Calculated properties

r²SCAN + Landauer transport gives Si solutes at the symmetric Σ3 (111)[1-10] tilt boundary in bcc Mo (substituting for Mo, 2.91 solute atoms per nm²) (remark: this method missed its lab check on pure metals' clean boundaries) a specific resistance added to the clean boundary's of 0.198 fΩ m², a specific resistance of 0.983 fΩ m², a mean electron reflection probability of 54.3 % and a Landauer conductance per area of 0.5527 ×10¹⁵ S/m².
r²SCAN ΔSCF predicts that a N-site vacancy in c-BN (charge +3, atom: N with 4 B at 1.46 to 1.64 Å, 2.5 Å from the defect) (remark: such values missed their lab check) has a core-level N 1s binding-energy shift (relative to the perfect crystal) of 2.16 eV, an initial-state part of the N 1s shift (relative to the perfect crystal) of 2.23 eV and a final-state (screening) part of the N 1s shift (relative to the perfect crystal) of -0.07 eV.
DD-r²SCAN gives Al substituting for Zr paired with a H interstitial in HfZrO₄ (Pc) (an ordered alloy, in its lowest form at each charge) (remark: not checked against measurements) a transition level above valence band (0/-2) of 4.79 eV, a pressure coefficient of the transition level's height above the valence band (0/-2) of 8 meV/GPa and a pressure coefficient of the transition level's depth below the conduction band (0/-2) of 6 meV/GPa.
r²SCAN-D4//ωB97X-D3(BJ) gives the gas-phase dissociative electron attachment e⁻ + SbCl2(OMe) → SbCl2 + OCH3⁻ (remark: not checked against measurements) a thermochemical threshold energy at 0 K of 1.54 eV.
HSE06 on r²SCAN geometries gives an O atom (bonded to 1 In, 1 Ga and 1 Zn; to 1 In, 1 Ga and 2 Zn without the defect; 1.92 Å from the defect) at interstitial H (charge -1; as a hydroxyl; nearest metals Ga at 2.4 Å, In at 2.5 Å, In at 2.7 Å, In at 2.9 Å and In at 3.1 Å) in a-InGaZnO₄ (remark: such values missed their lab check; a learned potential made the glass; metals trap two of the electrons, and in HSE06 such forms are almost never as stable as charge +1; includes a lasting rearrangement of the glass) a quadrupole coupling C_Q of ¹⁷O of 4.69 MHz.
r²SCAN+rVV10 gives a cluster of 3 ruthenium atoms on the (101) face of α-cristobalite SiO₂ bearing 4.9 silicon-hydrogen bonds per square nanometer (lowest form found, including any reaction with the surface) (remark: it reacts with the surface, and a lower structure may well be missing) a shortest Ru-Ru distance within the cluster of 2.20 Å, a shortest distance to a surface H atom of 1.59 Å, a net Bader charge on the cluster of -0.39 e, a net Hirshfeld spin moment on the cluster of 0.0 μB and an adhesion energy against the free cluster frozen in this shape (positive if bound) of 6.08 eV.
ωB97M-V//ωB97X-D3(BJ) predicts that the reaction of AlH(CH₃)₂ with Si₂Cl₆ to form AlH(SiCl₃)(CH₃) and SiCl₃CH₃ in the gas phase has a Eckart tunneling factor at the highest transition state (100 °C) of 1, a Eckart tunneling factor at the highest transition state (200 °C) of 1, a Eckart tunneling factor at the highest transition state (300 °C) of 1 and a Eckart tunneling factor at the highest transition state (400 °C) of 1.
LAK on r²SCAN geometries predicts that an O atom (bonded to 3 Ga; 3.65 Å from the defect) at an O vacancy (charge +2; the missing O was bonded to 3 Ga; nearest metals Ga at 1.9 Å, Ga at 2.1 Å, Ga at 2.3 Å, Ga at 3.0 Å and Ga at 3.1 Å) in a-Ga₂O₃ (remark: such values missed their lab check; a learned potential made the glass; includes a lasting rearrangement of the glass) has a quadrupole coupling C_Q of ¹⁷O of 4.87 MHz.
r²SCAN+rVV10 predicts that a single Cu adatom on 1L-MoSe₂ has a distance to the nearest Se atom (at the easiest hop's saddle) of 2.34 Å, a height above the clean surface's outermost atom (at the easiest hop's saddle) of 1.65 Å, a Bader charge (at the easiest hop's saddle) of 0.26 e and a magnitude of its Hirshfeld spin moment (at the easiest hop's saddle) of 0.35 μB.
r2SCAN meta-GGA gives Ge substituting for Si in alpha-Si₃N₄ (P31c) (on the 6c site with 4 N neighbours at a mean 1.74 Å) (remark: this charge state isn't settled) a distance from the Ge atom to its nearest neighbour, N (charge +1) of 1.80 Å and a displacement of the Ge atom from the lattice site (charge +1) of 0.11 Å.
RPBE//r²SCAN+rVV10 gives the reaction SiH2Cl2(g) → SiH2Cl* + Cl* (dissociative adsorption; the two halves go to facing atoms of two dimer rows) at whichever two nearby dimer atoms give the lowest path (bare Si and bare Si) on clean Si(001)-2×1 (4-dimer supercell) (1.18 nm² cell) (remark: not checked against measurements; a state with two lone dangling bonds may have a lower, spin-polarized form; its electronic state is in doubt) a reaction energy (from the separated reactants to the product) of -1.08 eV.
HSE06 on r²SCAN+rVV10 geometries gives polar orthorhombic Pca2₁ Hf₀.₅Zr₀.₅O₂ with Al on an Hf site paired with a vacant O site at the 180° domain wall on (100) (with the tetragonal pattern reversed and the polar layers in register, cations ordered in planes that alternate along c, charge +1, defect at (0, 0, 0) and (0.25, -0.25, -0.25) of the non-polar parent's cell, 3-fold O site, one defect per 51 Å² of wall, wall moving with oxygen crossing the cation plane) (remark: not checked against measurements) a barrier for the same area of wall without the defect of 0.106 eV.
ωB97X-D3(BJ) predicts that gaseous RhF(OH) (name: fluoro(hydroxo)rhodium) has a zero-point energy of 0.376 eV.
r²SCAN+rVV10 gives polar orthorhombic (Pca21) ZrO2 with Co on 9.38% of the cation sites and compensating vacancies on 4.69% of the O sites (stress-free, one quasi-random Zr29Co3O61 cell) an effective coordination number of Co of 5.2, a mean bond length of Co of 2.075 Å, an effective coordination number of Zr of 6.5, a mean bond length of Zr of 2.133 Å, an effective coordination number of O of 3.4 and a mean bond length of O of 2.130 Å.
RPBE//r²SCAN+rVV10 predicts that the reaction SiH3* → SiH2* + H* (decomposition of an adsorbed fragment; the group's H moves to a surface Ge atom that is three or more bonds from its site, and its Si atom bonds to a surface Ge atom that is two bonds from its site) at the two atoms of one dimer (Ge-SiH3 and Ge-H) on otherwise adsorbate-free Si(001)-(2×1) capped by one monolayer of Ge (2.36 nm² cell) (remark: r2SCAN+rVV10 missed its lab check on barriers; a state with two lone dangling bonds may have a lower, spin-polarized form) has an activation barrier of 1.65 eV and a reverse barrier of 1.08 eV.
ωB97M-V/SMD//B3LYP-D4 with no outer waters gives the aqueous conversion of [MoCl(OH)3(H2O)2] (distorted octahedral, triplet) to [MoCl(OH)3(H2O)] (trigonal bipyramidal, triplet) (balanced by liquid water) (remark: not checked against measurements) a standard Gibbs energy change at 25 °C of -0.6 kJ/mol.
DD-PBE0 predicts that the fluorine-on-oxygen substitutional defect in amorphous indium-gallium-zinc oxide (In:Ga:Zn molar ratio of 2:1:3) (at an O site originally bonded to Zn at 1.98 Å, Zn at 2.02 Å, In at 2.07 Å, In at 2.23 Å) (remark: a learned potential made the glass; not checked against measurements; one site in one model) has a reaction energy of filling the O vacancy (negative if favourable) (from ½F2, charge 0 when empty and +1 when filled, Fermi level at the conduction band minimum) of -3.79 eV and a reaction energy of filling the O vacancy (negative if favourable) (from ½F2, charge +2 when empty and +1 when filled, Fermi level at the conduction band minimum) of -5.70 eV.
r²SCAN ΔSCF on r²SCAN+rVV10 geometries predicts that a C atom (bonded to 2 H and C, and to 2 Ru of the surface; one of 2 alike) of intact adsorbed C2H4 on adsorbate-free Ru(0001) (coverage 0.99 per nm²) (remark: not checked against measurements) has a core-level C 1s binding-energy shift (relative to C bonded to 2 H and C in gaseous C2H4, after adding the adsorbate-free surface's work function) of -1.49 eV, an initial-state part of the C 1s shift (relative to C bonded to 2 H and C in gaseous C2H4, after adding the adsorbate-free surface's work function) of 2.19 eV and a final-state (screening) part of the C 1s shift (relative to C bonded to 2 H and C in gaseous C2H4, after adding the adsorbate-free surface's work function) of -3.68 eV.
rev-vdW-DF2 predicts that SiClI₃ on MnP-type RhSi(011), Si-terminated, in the b < a < c axis setting (remark: this method missed its lab check on binding energies; some starts fell apart, so it may be short-lived) has a harmonic free energy of adsorption at 10 Pa (200 °C) of 0.36 eV, a harmonic free energy of adsorption at 10 Pa (300 °C) of 0.62 eV and a harmonic free energy of adsorption at 10 Pa (400 °C) of 0.88 eV.
ωB97M-V//ωB97X-D3(BJ) predicts that the Cl-loss channel forming TiCl₂(NH₃)⁻ in DEA to gaseous TiCl₃(NH₃) (remark: not checked against measurements; a ground state's spin is unsure; spin-contaminated) has a thermochemical threshold energy at 0 K of 3.97 eV.
r2SCAN meta-GGA predicts that ZrO₂ in the monoclinic P21/c phase with cation-site fractions of 6.25% La and 3.12% Si and a compensating O-site vacancy fraction of 1.56% (stress-free, one quasi-random Zr29La2SiO63 cell) (remark: not checked against measurements; the monoclinic phase is strongly distorted) has a shortest edge of the pseudocubic cell of 5.207 Å, a middle edge of the pseudocubic cell of 5.219 Å and a longest edge of the pseudocubic cell of 5.392 Å.
r2SCAN meta-GGA predicts that molecular O₂ trapped interstitially in an amorphous In/Ga/Zn oxide, In:Ga:Zn = 3:1:1 (at a site beside a void where it rests at charge 0 as a triplet O2 molecule, with O bonded to no metal, and O bonded to no metal, Fermi level at the conduction band minimum, against O2 gas) (remark: a learned potential made the glass; not checked against measurements, and a related check on crystals missed; without dispersion; one site in one model) has a formation energy (charge 0) of 0.60 eV, a formation energy (charge -1) of 0.22 eV and a formation energy (charge -2) of 0.26 eV.
ωB97X-D3(BJ) predicts that gaseous Sn(hmds) (name: (bis(trimethylsilyl)amido)tin) has a zero-point energy of 6.262 eV.
optB88-vdW//rev-vdW-DF2 gives C₂H₆* decomposition to C₂H₅* + H* over Mo/N-terminated β-Mo₂N(001) (remark: not checked against measurements) a reaction energy (each species adsorbed separately) of -0.01 eV.